We ran ωB97M-V//ωB97X-D3(BJ) on gaseous GeOF2 (name: difluorooxogermanium) and found that its O 2p contribution to the orbital occupied by the extra electron at the optimized anion geometry is 30 %, its Ge 4s contribution to the orbital occupied by the extra electron at the optimized anion geometry is 29 %, its Ge 4p contribution to the orbital occupied by the extra electron at the optimized anion geometry is 20 % and its F 2p contribution to the orbital occupied by the extra electron at the optimized anion geometry is 14 %.